{"formula": "gaseous SbCl3(PMe3)", "case": "name: trichloro(trimethylphosphine)antimony", "xc": "ωB97X-D3(BJ)", "Hirshfeld charge on the Sb atom [e]": 0.43, "Hirshfeld charge on each Cl atom [e]": -0.28, "Hirshfeld charge on the trimethylphosphine ligand [e]": 0.41}